Calculations on an In atom (bonded to 4 O and 1 H; to 6 O without the defect; 1.85 Å from the defect) at interstitial H (charge -1; as H on metal; nearest metals Zn at 1.8 Å, In at 1.8 Å, In at 2.6 Å, In at 3.2 Å and Ga at 3.3 Å) in amorphous InGaZnO4 with LAK on r2SCAN geometries (remark: such values missed their lab check, which had only other elements; a learned potential made the glass; usually not the lowest form at this charge; includes a lasting rearrangement of the glass) yield a ¹¹⁵In quadrupolar coupling constant C_Q of 149 MHz.
Calculations on an In atom (bonded to 6 O at 2.02 to 2.36 Å) in amorphous oxide of In and Ga in the atomic ratio 3:1 (pristine, quenched model 1) with LAK on r2SCAN geometries (remark: such values missed their lab check, which had only other elements; a learned potential made the glass; the sign means little, as η is near 1) yield a ¹¹⁵In quadrupolar coupling constant C_Q of 246 MHz.